First-principles data

- OH-terminated α-cristobalite SiO2(101) with 4.9 single Si-OH groups per nm², band of the O-H stretch of OH bonded to Si (one mode per cell) at the reacting site after the step O-HfCl3* + NH3 → O-HfCl2(NH2)* + HCl (earlier: HfCl4 binds at O-H and loses Cl as HCl), 1.6 nm² per periodic cell: r²SCAN+rVV10 (remark: such values missed their lab check in r2SCAN+rVV10; the product may have lower forms) ω_harm 3823 cm-1, Morse-corrected vibrational frequency 3638 cm-1, harmonic band position after H → D exchange 2784 cm-1
- rupture of the Al–O linkage of Al(OH)2(H2O)-OAl(OH)2(H2O) (a molecular model of Al2O3) in water on attack by HO2⁻ (whose O–O linkage stays intact), with 3 extra explicit water molecules and 1 M etchant, route where the new group first attaches to the metal: ωB97M-V/C-PCM//B3LYP-D4 (remark: this method missed its lab check; includes the metal's uptake of water; the metal may hold too few waters; forms with a further bridge, which can be much lower, were left out) ΔG of the product complex vs. separated reactants (25 °C) -49.6 kJ mol⁻¹
- the reaction CHCHCHCH* + O* → CHCHCHC* + OH* on Ru(0001): RPBE//rev-vdW-DF2 Ea relative to separately adsorbed reactants 1.46 eV
- HfZrO4 (Pc), Al on Hf's site next to a vacancy of O, an ordered alloy, in its lowest form at each charge: hybrid DFT (HSE06) (remark: the supercell may bias an open shell's anisotropy; not checked against measurements) change in defect formation energy at -1.5% volumetric strain under hydrostatic deformation, charge state 0 -154 meV, change in defect formation energy at +1.5% volumetric strain under hydrostatic deformation, charge state 0 129 meV, strain-induced shift in formation energy under -2% in-plane biaxial strain on (001), charge state q = 0 -245 meV, strain-induced shift in formation energy under +2% in-plane biaxial strain on (001), charge state q = 0 58 meV, change in defect formation energy at -1% strain under uniaxial stress along [100], charge state 0 -15 meV, change in defect formation energy at +1% strain under uniaxial stress along [100], charge state 0 -6 meV
- polar dissociation of an isolated Ge(OH)4 molecule to Ge(OH)3⁺ and OH⁻ by electron impact: CCSD(T)//ωB97X-D3(BJ) (remark: not checked against measurements) thermodynamic threshold (T = 0 K) 10.45 eV
- SiTi3 (P42/n, no. 86): r²SCAN+rVV10//rev-vdW-DF2 heat of formation at 298 K from harmonic phonons -0.548 eV/atom
- gas-phase dissociative electron attachment e⁻ + IrCp(CO)(PF3) → Ir(CO)(PF3) + Cp⁻: PBE0-D3(BJ)//ωB97X-D3(BJ) (remark: not checked against measurements) thermodynamic threshold (T = 0 K) 2.59 eV
- neutral loss of PH3 on electron ionization of gaseous InH2(PH3) (products: InH2⁺ + PH3 + 2 e⁻): CCSD(T)//ωB97X-D3(BJ) (remark: not checked against measurements) thermodynamic threshold (T = 0 K) 7.00 eV
- monoclinic hafnium oxide (P21/c, no. 14), (C_O–H_i) defect complex, net charge +1, oxygen site of coordination number 3, defect symmetry C1: HSE06 at r²SCAN's lattice H-C bond distance at the defect site 1.087 Å
- beta-silicon nitride (P63/m, no. 176), (Ti_Si–H_i) defect complex, charge 0, spin 1/2, about Cs symmetry, nucleus: Si with 4 N at 1.67 to 1.78 Å, 2.81 Å from the atom with the most spin: hybrid DFT (HSE06) (remark: the isotropic part lacks core polarization) ²⁹Si principal hyperfine coupling constant (smallest in magnitude) -35.3 MHz, middle principal silicon-29 HFC value by magnitude -36.1 MHz, silicon-29 hyperfine interaction along the principal axis of strongest coupling -39.1 MHz
- D022 Al3Hf (I4/mmm, no. 139), Strukturbericht D0_22: DFT (PBEsol) (remark: not checked against measurements) Fermi surface area (both spin channels included) 20.1 Å⁻², ⟨vF⟩ 7.25 ×10⁵ m/s, N(EF) 0.310 states/(eV atom)
- the reactant complex of the gas-phase reaction Al(CH3)3 + Si(NH2)4 → Al(CH3)2(NH2) + Si(CH3)(NH2)3, singlet; second reactant: a molecular model of an amino group; surface modeled: silicon nitride: ωB97X-D3(BJ) separation of the silicon and carbon atoms between which the reaction forms a bond 3.90 Å, Si-C Mayer bond order (bond formed by the reaction) 0.00
- reaction AlH3(N(CH3)3)* → AlH2(N(CH3)3)* + H* on Al-terminated θ-CuAl2(001) precovered with 2.2 acac per nm², 1.83 nm² cell, acac: acetylacetonate: optB88-vdW//rev-vdW-DF2 (remark: the same calculation in rev-vdW-DF2 missed its lab check on clean surfaces' barriers; the layer has a lower arrangement that the search missed; the barrier may be too high, as the path starts above the reactants' lowest state; the layer rearranges into a higher form than its reference, and a lower one may exist; the clean surface's cell may differ in width) TS energy shift, covered minus clean surface, gas-referenced 0.90 eV
- beta-MoSi2 (P6222), interstitial Ag: DFT (r2SCAN) (remark: may be far off, from a poor partition) Bader charge of the Ag atom in charge state +1 -1.94 e, Bader charge of the Ag atom in charge state -1 -0.64 e
- aqueous cleavage of the Ge-O bond of GeH(GeH3)2-OH (a cluster model of germanium) by HF with H3O⁺, with 3 extra water molecules treated explicitly, 1 mol L⁻¹ preassembled etchant, via an associative pathway: r²SCAN-D4/SMD//B3LYP-D4 (remark: this method missed its lab check) ΔG(separated reactants → reactant complex) at 25 °C 13.4 kJ mol⁻¹, G_rel of the intermediate (adduct, 25 °C, separated reactants as reference) 12.8 kJ mol⁻¹, ΔG of the product complex vs. separated reactants (25 °C) 1.2 kJ mol⁻¹
- ordered PbZr0.5Ti0.5O3 (R3m, no. 160), Zn_i defect, each chemical potential set to the energy per atom of the pure element: hybrid DFT (HSE06) (remark: a lower state may be missing; not checked against measurements) formation energy (EF = Eg/2) 0.74 eV, preferred defect charge q with the electron chemical potential at mid-gap 2 e, E_form at the VBM (q = +2) -3.19 eV, E_form at the VBM (q = +1) -0.04 eV, E_form at the VBM (q = 0) 3.70 eV
- the reaction Mo(acac)2* + O* → Mo(CH3C(O)CC(CH3)O)(acac)* + OH* on Mo(110), acac: acetylacetonate: r²SCAN+rVV10//rev-vdW-DF2 (remark: the same calculation in rev-vdW-DF2 missed its lab check; the barrier may be too low, as DFT didn't follow the whole path) Ea relative to separately adsorbed reactants 1.71 eV
- gaseous MoHCl4⁻, triplet, anion of: tetrachlorohydridomolybdenum: ωB97X-D3(BJ) lowest Hirshfeld spin population among the chlorine atoms 0.05, maximum Hirshfeld net spin (α − β) at any one chlorine centre 0.12
- adsorbed NHNH on Ir(111): rev-vdW-DF2 shortest adsorbate-to-substrate N–Ir bond distance 1.98 Å, d_N–H of the adsorbed species 1.03 Å, d(N–N) in the adsorbate 1.30 Å
- InF3(01-12) slab, reaction In(HCOO)* + F* + HCOOH(g) → In(HCOO)2* + HF(g) at a top In atom (originally bonded to 6 F), 1.17 nm² slab cell: RPBE//r²SCAN+rVV10 (remark: not checked against measurements; a state may be metastable) reaction energy ΔE for taking up the ligand 0.41 eV
- Si (Fd-3m) with Al on 0.781% of the Si sites (3.9×10²⁰ cm⁻³), periodic array of neutral dopants, at the undoped r2SCAN lattice, no spin-orbit coupling: HSE06 on r²SCAN geometries (remark: this method missed its lab check) computed Δ(EC − EV) of the pristine host with the same density p of jellium-compensated holes -0.006 eV, hole optical mass in the jellium-doped pure host at equal carrier density 0.348 m₀, unscreened plasma energy of the pristine host with as many holes and a uniform compensating background charge 1.24 eV
- Si(100) (2×1) reconstructed surface with every dimer atom capped by one H, reaction hexyne → C6H10* (in which the surface's Si-Si bond parts; hexyne = 3-hexyne), 1.18 nm² slab cell, gas phase at 10 Pa: transition-state theory on ωB97M-V//r²SCAN+rVV10 (remark: r2SCAN+rVV10 missed its lab check on sticking probabilities; with estimated vibrations) log10 of the rate constant from the adsorbed state in s⁻¹ at 250 °C -9.1
- gas-phase reaction CHCCHCCF2 → CHCCHCCF + F: ωB97M-V//PBE0-D3(BJ) (remark: not checked against measurements) reaction enthalpy at 298 K 457.3 kJ mol⁻¹
- solid Hf(C5Me5)(C7H15N2)(Me)2 (C7H15N2 has SMILES CCN=C[N-]C(C)(C)C), hypothetical molecular crystal built by substitution in the Zr analogue's structure, P21/c, 4 f.u. in the primitive cell, crystallographic disorder replaced by an ordered arrangement: PBE0-D4//rev-vdW-DF2 (remark: the same calculation in rev-vdW-DF2 missed its lab check on differences between like compounds) electronic energy change on sublimation (no vibrational terms) 103.9 kJ mol⁻¹, ΔH_sub(298 K) estimated as ΔE_static − 2RT 99.0 kJ mol⁻¹, DFT-D4 dispersion term in the electronic sublimation energy 122.5 kJ mol⁻¹
- 4-formula-unit perovskite SrTiO3 cell containing 1 Mg in place of Ti and 1 vacant O site, lowest-energy configuration found, zero stress, space group Pm: DFT (PBEsol) (remark: not checked against measurements) lowest zone-centre optical mode frequency (19-atom cell, LO–TO splitting neglected) 36 cm-1, highest optical phonon frequency at q = 0 (19-atom cell, no non-analytical correction) 874 cm-1
- a free-standing (001) film of 6 cation layers cut from polar orthorhombic (Pca21) ZrO2, polar axis c, with 1 × (O added as a peroxide) on each face per 27 Å² cell, faces named by its polarization as cut: r²SCAN+rVV10 (remark: not checked against measurements; the film left that phase as it relaxed, and what it became depends on the search; the k-mesh can miss a band edge) IP of the P+ surface 6.74 eV, ionization potential of the negatively polarized surface 6.86 eV, χ (P⁺ surface) 3.21 eV, electron affinity (negative polarization face) 3.33 eV, computed band gap (counting any surface states) 3.53 eV
- atomic bromine overlayer on the Si/Ti-terminated (131) surface of C54-phase TiSi2 (a < b < c setting), slab cell with a surface area of 1.11 nm²: rev-vdW-DF2 (remark: not checked against measurements) integral formation energy per adsorbate at 0.9 nm⁻², referred to gaseous Br2 -2.53 eV, integral formation energy per adsorbate at 1.8 nm⁻², referred to gaseous Br2 -2.51 eV, integral formation energy per adsorbate at 2.7 nm⁻², referred to gaseous Br2 -2.50 eV, integral formation energy per adsorbate at 4.5 nm⁻², referred to gaseous Br2 -2.30 eV, integral formation energy per adsorbate at 5.4 nm⁻², referred to gaseous Br2 -2.25 eV, integral formation energy per adsorbate at 7.2 nm⁻², referred to gaseous Br2 -1.94 eV
- β-Ga2O3 (C2/m), Cu migration by the interstitial mechanism, path: the lowest for long-range travel along one line, charge +1: DFT (r2SCAN) (remark: not checked against measurements) lowest principal component of the activation elastic dipole tensor, transition state minus the orientation average of the ground state (positive if the crystal expands) -1.0 eV, second-largest eigenvalue of the migration dipole tensor P_sad − ⟨Pgs⟩, ground state averaged over its orientations, positive sign for dilation -0.6 eV, max. principal value of the migration dipole tensor, transition state minus orientational average of the ground state (> 0 for expansion) 0.2 eV
- S_W defect 3.1 Å beneath the Si-terminated surface of tetragonal WSi2(112), structural relaxation displaces sulfur from the site: BEEF-vdW on rescaled rev-vdW-DF2 geometries (remark: the same calculation in rev-vdW-DF2 missed its lab check on pure metals) energy to replace one tungsten atom with sulfur, using gaseous H2S minus H2 as the source and solid tungsten as the sink 3.62 eV, segregation energy relative to the equivalent site 5.1 Å below the surface (negative if this site is favored) -0.82 eV
- amorphous In-Ga-Zn oxide (In:Ga:Zn = 5:1:3), O atom (bonded to 1 In, 1 Ga and 2 Zn; 3.24 Å from the defect) at interstitial H (charge -1; as H on metal; nearest metals Zn at 1.7 Å, Zn at 1.8 Å, Zn at 1.9 Å, In at 3.3 Å and In at 3.3 Å): HSE06 on r²SCAN geometries (remark: such values missed their lab check; a learned potential made the glass; usually not the lowest form at this charge) ¹⁷O quadrupolar coupling constant C_Q -4.48 MHz
- monoclinic (P21/c) Hf0.5Zr0.5O2 with La on 6.25% of the cation sites and compensating vacancies on 1.56% of the O sites, clamped to the polar phase's (111) plane at +1% biaxial strain, in its own lowest orientation, one quasi-random Hf15Zr15La2O63 cell: r²SCAN+rVV10 density 8.196 g/cm^3, effective polar optical phonon frequency 328 cm-1
- GeBr2I⁻ + I dissociation channel of electron attachment to an isolated GeBr2I2 molecule: PBE0-D3(BJ)//ωB97X-D3(BJ) (remark: not checked against measurements) thermodynamic threshold (T = 0 K) -1.35 eV